RhPt3Pd3 [R-3]
functional: SevenNet-0 (machine-learned potential)
formation energy: 0.0 eV atom⁻¹

intermetallic RhCo [P3̄m1], (112̄0) surface plane, 7.8 Å film
functional: HSE06
calculated energy band gap: 0.0 eV

SrZnOTe [Cmc21], (100) surface, 8.5 Å film
functional: HISS
remark: doubtful: it includes the strain energy of another functional's geometry
E_surf: 0.4 J/m2

intermetallic NbRh [P4/mmm], (101) surface plane, 4.6 Å film
functional: r2SCAN
remark: doubtful: the cells may differ in a second way, such as a distortion that only some of them made, so their differences needn't come from the stated change
mean NN distance: 2.636 Å
height difference between the highest and lowest nuclei in the film: 2.650 Å
closest atom–atom distance: 2.636 Å

AlB2-type titanium diboride, lithium substitutional on titanium, 1 in 8
functional: MACE-MPA-0 (machine-learned potential)
substitutional energy: 3.1 eV

intermetallic TiTaNi₂Al₄ [Pmm2]
functional: r2SCAN
cell volume per atom: 14 Å³/atom

CaPd₄P₂ (calcium palladium phosphide) [P4₂/mnm], (001) surface plane, 3.7 Å film
functional: rev-vdW-DF2
WF: 4.2 eV

ordered Ga₀.₈Al₀.₂As₀.₈Sb₀.₂ [R3m], neutral arsenic monovacancy (site 2 of 4), 30-atom cell, from the pure elements
functional: r²SCAN+rVV10
remark: doubtful: it includes the strain energy of another functional's geometry
energy of formation: 4.5 eV